{"formula": "SrCo2As2 (strontium cobalt arsenide)", "sg": "I4/mmm, no. 139", "xc": "r2SCAN", "plasma frequency [eV]": 3.24, "rms Fermi velocity [×10⁵ m/s]": 3.82, "resistivity times mean free path [×10⁻¹⁶ Ω m²]": 19.0, "lowest plasma frequency [eV]": 2.86, "highest plasma frequency [eV]": 3.42, "resistivity times mean free path along best axis [×10⁻¹⁶ Ω m²]": 17.2}
{"formula": "Li3Ni2PtO6 (lithium nickel platinum oxide)", "sg": "C2/m, no. 12", "xc": "r²SCAN+U", "plasma frequency [eV]": 1.48, "rms Fermi velocity [×10⁵ m/s]": 1.21, "resistivity times mean free path [×10⁻¹⁶ Ω m²]": 29.1, "lowest plasma frequency [eV]": 1.25, "highest plasma frequency [eV]": 1.60, "resistivity times mean free path along best axis [×10⁻¹⁶ Ω m²]": 24.4}
{"formula": "intermetallic La2NiIn8", "sg": "P4/mmm, no. 123", "xc": "r2SCAN", "plasma frequency [eV]": 4.37, "rms Fermi velocity [×10⁵ m/s]": 6.37, "resistivity times mean free path [×10⁻¹⁶ Ω m²]": 18.0, "lowest plasma frequency [eV]": 3.23, "highest plasma frequency [eV]": 4.84, "resistivity times mean free path along best axis [×10⁻¹⁶ Ω m²]": 15.0}
{"formula": "intermetallic Ba8Ni2Cu", "sg": "C2/m, no. 12", "xc": "r2SCAN", "plasma frequency [eV]": 1.76, "rms Fermi velocity [×10⁵ m/s]": 2.97, "resistivity times mean free path [×10⁻¹⁶ Ω m²]": 49.5, "lowest plasma frequency [eV]": 1.67, "highest plasma frequency [eV]": 1.88, "resistivity times mean free path along best axis [×10⁻¹⁶ Ω m²]": 44.4}
{"formula": "Y5MgSe6 (yttrium magnesium selenide)", "sg": "C2/m, no. 12", "xc": "r2SCAN", "plasma frequency [eV]": 3.30, "rms Fermi velocity [×10⁵ m/s]": 4.91, "resistivity times mean free path [×10⁻¹⁶ Ω m²]": 24.5, "lowest plasma frequency [eV]": 2.78, "highest plasma frequency [eV]": 3.86, "resistivity times mean free path along best axis [×10⁻¹⁶ Ω m²]": 19.2}
{"formula": "intermetallic Au6GaBi", "sg": "P4/mmm, no. 123", "xc": "r2SCAN", "plasma frequency [eV]": 5.14, "rms Fermi velocity [×10⁵ m/s]": 7.93, "resistivity times mean free path [×10⁻¹⁶ Ω m²]": 16.2, "lowest plasma frequency [eV]": 5.05, "highest plasma frequency [eV]": 5.18, "resistivity times mean free path along best axis [×10⁻¹⁶ Ω m²]": 15.7}
{"formula": "LaPtIn4", "sg": "Cmcm", "xc": "r2SCAN", "plasma frequency [eV]": 4.32, "rms Fermi velocity [×10⁵ m/s]": 7.31, "resistivity times mean free path [×10⁻¹⁶ Ω m²]": 20.5, "lowest plasma frequency [eV]": 3.41, "highest plasma frequency [eV]": 4.83, "resistivity times mean free path along best axis [×10⁻¹⁶ Ω m²]": 17.2}
{"formula": "Ba2SrSi6", "sg": "P6/mmm", "xc": "r2SCAN", "plasma frequency [eV]": 5.04, "rms Fermi velocity [×10⁵ m/s]": 6.43, "resistivity times mean free path [×10⁻¹⁶ Ω m²]": 13.2, "lowest plasma frequency [eV]": 2.88, "highest plasma frequency [eV]": 5.82, "resistivity times mean free path along best axis [×10⁻¹⁶ Ω m²]": 10.1}